Calculated properties

When the etch step (*O)2SiF2 + FNO(g) → (*O)SiF3 + *ONO (FNO breaking the Si-O back bond; once the site has reacted with 1 HF) on a-SiO2 with F at an areal density of 4.1 × 10¹⁴ cm⁻² (site: Si, initial bonds: F 1.56 Å, F 1.57 Å, O 1.60 Å, O 1.60 Å, bond broken: 1.60 Å, cell area: 1.45 nm²) is calculated with r2SCAN+rVV10 (remark: this method missed its lab check on barriers; a lower path may exist; one patch of a glass that a learned potential made; one site of one small amorphous model; the surface is metastable, as it has a lower form), the intrinsic activation barrier (referenced to the adsorbed reactants) is 0.31 eV, the ΔETS vs. isolated reactants is -0.12 eV, the reverse barrier is 0.24 eV and the overall energy barrier (largest rise from any state to a later one) is 0.31 eV.
When the etch step (*Ge)3GeCl + HCl(g) → (*Ge)2GeCl2 + *GeH (HCl breaking the Ge-Ge back bond) on H-covered Ge(111) with one adatom bound to each topmost Ge (simulation cell of 1.25 nm²) is calculated with HSE06-D3(BJ)//r2SCAN+rVV10 with a ωB97M-V cluster correction (remark: r2SCAN+rVV10 missed its lab check on barriers), the intrinsic activation barrier (referenced to the adsorbed reactants) is 2.29 eV, the ΔETS vs. isolated reactants is 2.06 eV and the reverse barrier is 1.58 eV.
We ran HSE06-D3(BJ)//r2SCAN+rVV10 with a CCSD(T) cluster correction on the etch step (*N)2(*NH)SiH + HCl(g) → (*N)2(*NH)SiCl + H2(g) (HCl replacing H) on β-Si3N4(0001) with 6.0 NH2 and 6.0 NH per nm² (1.50 nm² cell) (remark: r2SCAN+rVV10 missed its lab check on barriers; a higher saddle may lie on the way; a proton is already shared or passed in the adsorbed state) and found that its intrinsic activation barrier (referenced to the adsorbed reactants) is 2.06 eV.